DFT results

Task: estimate the r2SCAN+U result for CrF6In3 in #148.
Answer: K0 25 GPa

Q: What does HSE06 hybrid DFT give for BaMg3N4Ti in #8?
A: The calculated smallest direct gap is 3.63 eV.

Q: What does r2SCAN+U+rVV10 give for Ag2O5Ra2 in #33?
A: The shear modulus is 15 GPa and the modulus of elasticity is 41 GPa.

Task: estimate the r2SCAN meta-GGA result for the (010) surface of Ta2CoB2 in Immm.
Answer: surface energy σ 3.37 J/m2

Q: What does r2SCAN+rVV10 give for the beta-H2O4U (001) surface?
A: The surface energy σ is 0.32 J/m2.

Q: What does r2SCAN meta-GGA give for the La2MgMnO6 (11-23) surface in #148?
A: The surface energy σ is 1.57 J/m2.

Task: estimate the r2SCAN meta-GGA result for the (010) surface of Cu2CdSiTeS3 in Pmn21.
Answer: surface energy σ 0.26 J/m2

Task: estimate the r2SCAN meta-GGA result for I8Li6Mg in #225.
Answer: calculated band gap 4.15 eV